formula & system & method & remark & change in AlF height from 0 to 5.09 fs [Å] & change in AlF height from 0 to 10.61 fs [Å] & change in AlF height from 0 to 16.87 fs [Å] & change in AlF height from 0 to 23.86 fs [Å] & change in AlF height from 0 to 33.2 fs [Å] & change in AlF height from 0 to 43.93 fs [Å] \\
\hline
rearranged form of amorphous Al2O3 with F, then modified (O replaced by 2 F: 0.9 per nm²) & recoil ejection of AlF from the surface, kick along the outward normal to the group AlF as a whole with ligands that it shared with its neighbours, which has 3 Al-O, 1 Al-F and 1 F-Al bonds to the surface and whose Al lies 3.95 Å below the highest atom, 1.11 nm² cell at 0 K, one trajectory after a recoil of 27.5 eV & r2SCAN molecular dynamics & a learned potential made the glass & 0.54 & 1.07 & 1.57 & 2.02 & 2.52 & 3.03 \\